DFT results

[PBEsol] MoSi6W2 (C222, orthorhombic), Nb dopant on a Mo site, 1 in 4: energy of substitution = -0.35 eV